Q: What does r2SCAN + a Boltzmann size-effect model give for ZrSi2-type HfSi2 ((011) top surface, current along [100], single crystal with fully diffuse surfaces) (remark: not checked against measurements; its bulk resistivity comes from a calculation that missed its lab check)?
A: The line resistivity at 295 K (5 nm CD, aspect ratio 1) is 53.6 μΩ-cm, the line resistivity at 295 K (10 nm CD, aspect ratio 1) is 33.8 μΩ-cm and the line resistivity at 295 K (20 nm CD, aspect ratio 1) is 23.6 μΩ-cm.